Computed values

At the r2SCAN level, D019 TiCo₃ shows a ρλ along the worst axis of 16.0 ×10⁻¹⁶ Ω m² and a transport spin polarization of 6 %.
According to r2SCAN, GdRu2Ge2 (I4/mmm) has a ρλ along the worst axis of 19.1 ×10⁻¹⁶ Ω m² and a transport spin polarization of 21 %.
According to r2SCAN, Fe2NiCuN (P4/mmm) has a ρλ along the worst axis of 14.4 ×10⁻¹⁶ Ω m² and a transport spin polarization of 16 %.
According to r2SCAN, Y₄MgAg₂Au (R3̄m, No. 166) has a ρλ along the worst axis of 18.8 ×10⁻¹⁶ Ω m².